According to r2SCAN+U, LiGaVO4 (space group C2/c, #15) has a ρ of 4.48 g/cm^3 and an energy above the lowest-energy combination of other phases of 72 meV/atom. At the r2SCAN level, Re2IrGa (space group Cmcm, #63) shows a ρ of 18.05 g/cm^3, an energy above the lowest-energy combination of other phases of 347 meV/atom, an E_coh per atom of 6.22 eV/atom and a density of states at the Fermi level of 0.53 per eV per atom.